{"compound": "O interstitial near the a-Al₂O₃/β-Ga₂O₃(2̄01) interface", "system": "0.7 Å into the β-Ga2O3 from interface 1, bonded to 1 Al + 1 Ga + 1 O at charge +1, bonded to 3 Al at charge -2, Fermi level at the VBM of β-Ga2O3, against O2 molecules", "method": "r2SCAN meta-GGA", "remark": "one site in one model; the defect moves or rebonds away from this site; its depth differs with its charge; not checked against measurements", "E_form(q = -1) [eV]": 4.03, "E_form(q = -2) [eV]": 6.14}
{"compound": "Si on Al's site near the interface of amorphous Al2O3 on amorphous SiO2", "system": "1.7 Å into the amorphous Al2O3 from interface 2, at a site bonded to 4 O, Fermi level at the VBM of amorphous Al2O3, against Si and fcc Al", "method": "r2SCAN meta-GGA", "remark": "one site in one model; includes a wider rearrangement of the stack; not converged with the cell's size; not checked against measurements", "E_form(q = +1) [eV]": -1.17}
{"compound": "O vacancy near the interface of SiO2 on Si3N4 (model 2)", "system": "with the Fermi level at the a-Si₃N₄ VBM and O₂ molecules as reference state, 2.2 Å into a-SiO₂ from interface 1, 2 silicon neighbors", "method": "r2SCAN meta-GGA", "remark": "one site in one model; not checked against measurements", "E_form(q = +2) [eV]": 7.02, "E_form(q = +1) [eV]": 6.70, "E_form(q = 0) [eV]": 6.06, "E_form(q = -1) [eV]": 9.51}
{"compound": "F interstitial near the amorphous HfO₂/amorphous InGaZn₄O₇ interface", "system": "0.0 Å into the amorphous InGaZn4O7 from interface 1, bonded to 2 Hf + 1 Zn at charge -1, Fermi level at the VBM of amorphous InGaZn4O7, against F2 molecules", "method": "r2SCAN meta-GGA", "remark": "one site in one model; includes a wider rearrangement of the stack; not checked against measurements", "E_form(q = -1) [eV]": -1.20}
{"compound": "Rh(100) with adsorbed Rh(CH₂CHCH₂)(CH₂CHCH)", "method": "r²SCAN+rVV10//rev-vdW-DF2", "remark": "the same calculation in rev-vdW-DF2 missed its lab check", "energy of formation from Rh(s), CH₄(g) and H₂(g) [eV]": 4.56}
{"compound": "interstitial H defect in the near-interface region of an amorphous Al₂O₃/bixbyite In₂O₃(001) stack", "system": "2.6 Å into the bixbyite In2O3 from interface 2, bonded to 1 O at charge +1, bonded to 1 Al + 1 In at charge -1, Fermi level at the VBM of bixbyite In2O3, against H2 molecules", "method": "HISS", "remark": "one site in one model; not checked against measurements", "E_form(q = +1) [eV]": -3.35, "E_form(q = 0) [eV]": 2.73}
{"compound": "Cu(CH3N(CH3)CH2C(CH3)O)(dmap) adsorbed on Al/Cu-terminated θ-CuAl2(101)", "system": "dmap: 1-dimethylamino-2-propoxide", "method": "optB88-vdW//rev-vdW-DF2", "remark": "the same calculation in rev-vdW-DF2 missed its lab check; a bond is so stretched that an adsorbate may be little more than its pieces", "formation energy (reference states: Cu(s), CH₄(g), H₂O(g), NH₃(g), H₂(g)) [eV]": 6.82}
{"compound": "N vacancy near the Si₃N₄/GaN interface, polar faces of GaN", "system": "1.4 Å into the GaN from interface 1, the Ga face, (0001), of GaN against Si3N4, at a site bonded to 4 Ga, Fermi level at the VBM of GaN, against N2 molecules", "method": "HSE06 hybrid DFT", "remark": "one site in one model; a lower state of another sort isn't counted; not checked against measurements", "E_form(q = -1) [eV]": 7.06}
{"compound": "near-interface V_As in a pseudomorphic In₀.₅Ga₀.₅As/InP(001) heterostructure", "system": "3.7 Å into the In0.5Ga0.5As from interface 1, at a site bonded to 2 Ga + 2 In, Fermi level at the VBM of In0.5Ga0.5As, against grey As", "method": "HISS", "remark": "one site in one model; not checked against measurements", "E_form(q = +3) [eV]": 2.51, "E_form(q = +2) [eV]": 2.74, "E_form(q = +1) [eV]": 2.39, "E_form(q = 0) [eV]": 3.39, "E_form(q = -2) [eV]": 5.76}
{"compound": "zinc substituting for hafnium near the interface of amorphous HfO₂ on amorphous InGaZnO₄", "system": "a-HfO₂ side of interface 2, 0.5 Å in, bonded to 8 O, EF = E_VBM of amorphous InGaZnO₄, against elemental hcp Zn and hcp Hf", "method": "HSE06 hybrid DFT", "remark": "one site in one model; includes a wider rearrangement of the stack; not converged with the cell's size; a hybrid's energy for a metal is a doubtful reference; not checked against measurements", "E_form(q = +2) [eV]": 6.58, "E_form(q = +1) [eV]": 8.12}
{"compound": "O vacancy near the interface of a-Al₂O₃ on ML WSe₂", "system": "2.5 Å inside amorphous Al₂O₃ from interface 2, site coordinated by 3 Al, Fermi level at the valence band maximum of single-layer WSe₂, relative to O₂ molecules", "method": "HSE06+D3(BJ)", "remark": "one site in one model; not checked against measurements", "E_form(q = +1) [eV]": 6.28, "E_form(q = 0) [eV]": 6.21}
{"compound": "F at an interstitial site in amorphous In-Ga-Zn oxide (In:Ga:Zn = 1:3:2 at. ratio)", "system": "site where it relaxes to a fluoride ion in charge state -1, F coordinated to two Ga atoms at 1.97 and 2.20 Å, EF at the CBM, relative to ½F₂", "method": "DD-PBE0", "remark": "a learned potential made the glass; not checked against measurements; one site in one model", "E_form, charge state -1 [eV]": -3.71}
{"compound": "adsorbed CH₂ on the silicon-terminated (101̄2) surface of TaSi₂ already bearing 7.9 CH₃ per square nanometer", "system": "1.53 nm² surface supercell", "method": "r²SCAN+rVV10//rev-vdW-DF2", "remark": "the same calculation in rev-vdW-DF2 missed its lab check on clean surfaces; the surface itself rearranges; an adsorbed state may be short-lived; the layer has a lower arrangement that the search missed", "formation energy relative to CH₄(g) and H₂(g) [eV]": 0.73, "coverage-induced change in adsorption energy from the clean surface (positive if weaker) [eV]": 0.16}
{"compound": "SiH2CH3 adsorbed on Si-terminated NbSi2(10-12) precovered with 9.1 Cl per nm²", "system": "1.53 nm² cell", "method": "rev-vdW-DF2", "remark": "this method missed its lab check on clean surfaces; the surface itself rearranges; the layer rearranges into a higher form than its reference, and a lower one may exist; the layer has a lower arrangement that the search missed; the search may have missed a lower arrangement of the layer; may include a further rebuilding of the surface", "E_f [CH₄(g)/SiH₄(g)/H₂(g) reference] [eV]": 0.21, "coverage-induced change in adsorption energy from the clean surface (positive if weaker) [eV]": 1.06}
{"compound": "SiH₃SiH₂SiH₂/Si-terminated Mo₃Si(110) with an Br precoverage of 7.4 nm⁻²", "system": "1.35 nm² surface supercell", "method": "r²SCAN+rVV10//rev-vdW-DF2", "remark": "the same calculation in rev-vdW-DF2 missed its lab check on clean surfaces", "formation energy relative to SiH₄(g) and H₂(g) [eV]": 0.22}
{"compound": "interstitial O in amorphous Ga-Zn oxide (Ga:Zn = 5:1)", "system": "at a site where it rests at charge 0 as a peroxide ion, with O bonded to Ga at 1.89 Å, and O bonded to Ga at 1.93 Å, Ga at 1.96 Å, Fermi level at the conduction band minimum, against ½O2", "method": "HSE06 hybrid DFT", "remark": "a learned potential made the glass; not checked against measurements, and a related check on crystals missed; a single hole may be bound too weakly; one site in one model; a lower form of another sort isn't counted", "E_form, charge state -1 [eV]": 0.10}
{"compound": "O vacancy near the interface of HfO2/SiO2 on Si(001) (model 2)", "system": "2.8 Å into the amorphous SiO2 from interface 3, the second interface of SiO2 with HfO2, at a site bonded to 2 Si, Fermi level at the VBM of Si, against O2 molecules", "method": "HISS", "remark": "one site in one model; not converged with the cell's size; not checked against measurements", "E_form(q = +2) [eV]": 7.00}
{"compound": "Si vacancy near the interface of SiO₂ on the polar faces of 4H-SiC (model 3)", "system": "5.8 Å into the 4H-SiC from interface 1, the Si face, (0001), of 4H-SiC against SiO2, at a site bonded to 4 C, Fermi level at the VBM of 4H-SiC, against Si", "method": "HSE06 hybrid DFT", "remark": "one site in one model; not checked against measurements", "E_form(q = -1) [eV]": 9.49, "E_form(q = -2) [eV]": 11.99, "E_form(q = -3) [eV]": 14.89, "E_form(q = -4) [eV]": 18.37}
{"compound": "HCOO coadsorbed with acac on Ir(211) (acac preadsorbed at 1.6 nm⁻²)", "system": "1.82 nm² cell, acac: acetylacetonate", "method": "rev-vdW-DF2", "remark": "this method missed its lab check on clean surfaces; the layer rearranges into a lower form than its reference; the search may have missed a lower arrangement of the layer", "E_f [H₂O(g)/CH₄(g)/H₂(g) reference] [eV]": 0.46}
{"compound": "interstitial hydrogen close to the interface of o-Hf₀.₅Zr₀.₅O₂(100) with amorphous Al₂O₃", "system": "3.6 Å into the amorphous Al2O3 from interface 1, bonded to 1 O at charge +1, bonded to 2 Al at charge -1, Fermi level at the VBM of orthorhombic Hf0.5Zr0.5O2, against H2 molecules", "method": "r2SCAN meta-GGA", "remark": "one site in one model; not checked against measurements", "E_form(q = 0) [eV]": 2.40, "E_form(q = -1) [eV]": 4.14}
{"compound": "interstitial O near the interface of HfO2 on GaN(0001)", "system": "4.4 Å into the amorphous HfO2 from interface 2, the N face, (000-1), of GaN against HfO2, bonded to 3 Hf + 1 O at charge 0, bonded to 4 Hf at charge -2, Fermi level at the VBM of GaN, against O2 molecules", "method": "HSE06 hybrid DFT", "remark": "one site in one model; includes a wider rearrangement of the stack; not converged with the cell's size; not checked against measurements", "E_form(q = 0) [eV]": 0.47}
{"compound": "O at an interstitial site in amorphous In-Ga-Zn oxide (In:Ga:Zn = 4:1:1 at. ratio)", "system": "site hosting a peroxo group at defect charge 0, one O neighboring Zn at 2.01 Å and In at 2.21 and 2.65 Å, its partner In at 2.20 and 2.26 Å, Fermi level at the bottom of the conduction band, with respect to 1/2 O₂", "method": "DD-PBE0", "remark": "a learned potential made the glass; not checked against measurements, and a related check on crystals missed; a single hole may be bound too weakly; one site in one model; includes a lasting rearrangement of the glass", "E_form, charge state -1 [eV]": -0.01}
{"compound": "Hf(CH₃NCH₂) adsorbed on the Si-terminated HfSi(210) surface (b < c < a)", "method": "rev-vdW-DF2", "remark": "this method missed its lab check", "reaction energy to form it from solid hafnium and gaseous CH₄, NH₃ and H₂ [eV]": 1.83}
{"compound": "Si vacancy defect near the (001) Si/HfO₂ interface", "system": "1.6 Å into the Si from interface 2, the lower (001) face of Si against HfO2, at a site bonded to 4 Si, Fermi level at the VBM of Si, against Si", "method": "r2SCAN meta-GGA", "remark": "one site in one model; includes a wider rearrangement of the stack; not checked against measurements", "E_form(q = -2) [eV]": 3.78}
{"compound": "Cl at an interstitial site in amorphous In-Ga-Zn oxide (In:Ga:Zn = 2:1:2 at. ratio)", "system": "at a site where it rests at charge -1 as a chloride ion, with Cl bonded to Zn at 2.57 Å, Ga at 2.60 Å, Zn at 2.63 Å, In at 2.66 Å, In at 2.98 Å, Fermi level at the conduction band minimum, against ½Cl2", "method": "HSE06 (relaxed in HSE06)", "remark": "a learned potential made the glass; not checked against measurements; one site in one model", "E_form, charge state -1 [eV]": -0.43}
{"compound": "Hf(N(CH3)2)3(NH) adsorbed on Hf/N-terminated HfN(100)", "method": "RPBE//rev-vdW-DF2", "remark": "the same calculation in rev-vdW-DF2 missed its lab check", "reaction energy to form it from solid hafnium and gaseous CH₄, NH₃ and H₂ [eV]": 3.54}
{"compound": "H_i defect in amorphous Sn-Zn oxide, cation ratio Sn:Zn = 1:1", "system": "mean over 7 sites with 1 Sn + 1 Zn around the site, Fermi level at the conduction band minimum, against ½H2", "method": "HSE06 hybrid DFT", "remark": "a learned potential made the glass; not checked against measurements", "formation energy of the defect with charge -1 (non-hydride configurations excluded at charge -1) [eV]": 1.18}
{"compound": "an O vacancy near the interface of Al2O3 on Si(001)", "system": "0.5 Å into the amorphous Al2O3 from interface 2, the lower (001) face of Si against Al2O3, at a site bonded to 1 Al + 1 Si, Fermi level at the VBM of Si, against O2 molecules", "method": "HISS", "remark": "one site in one model; includes a wider rearrangement of the stack; not converged with the cell's size; a lower structure may be missing; not checked against measurements", "E_form(q = +2) [eV]": 5.29}
{"compound": "adsorbed HCO on Al/Ru-terminated RuAl(110)", "method": "optB88-vdW//rev-vdW-DF2", "remark": "the same calculation in rev-vdW-DF2 missed its lab check", "E_f [CH₄(g)/H₂O(g)/H₂(g) reference] [eV]": 0.69}
{"compound": "interstitial O near the interface of amorphous Al2O3 on amorphous InGa3Zn2O8", "system": "6.9 Å into the amorphous InGa3Zn2O8 from interface 2, bonded to 2 O at charge +2, bonded to 1 Ga + 2 In at charge -2, Fermi level at the VBM of amorphous InGa3Zn2O8, against O2 molecules", "method": "HSE06 hybrid DFT", "remark": "one site in one model; not checked against measurements", "E_form(q = +2) [eV]": -1.52, "E_form(q = +1) [eV]": -0.32, "E_form(q = 0) [eV]": 1.24}
{"compound": "O interstitial near the interface between HfO₂/SiO₂ and Si₀.₅Ge₀.₅(001) strained to Si", "system": "0.1 Å into the amorphous SiO2 from interface 1, the upper (001) face of Si0.5Ge0.5 against SiO2, bonded to 2 Si at charge 0, bonded to 2 Si at charge -2, Fermi level at the VBM of Si0.5Ge0.5, against O2 molecules", "method": "HSE06 hybrid DFT", "remark": "one site in one model; the defect moves or rebonds away from this site; not checked against measurements", "E_form(q = -2) [eV]": -1.04}
{"compound": "O interstitial near the amorphous ZrO₂/amorphous SiO₂ interface", "system": "amorphous ZrO₂ layer, 0.8 Å away from interface 1, bonded to 2 oxygen when the charge is +2 and to 3 zirconium when it is -2, Fermi level at the top of the valence band of amorphous ZrO₂, with respect to O₂ molecules", "method": "HSE06 hybrid DFT", "remark": "one site in one model; its depth differs with its charge; not checked against measurements", "E_form(q = +1) [eV]": -0.05}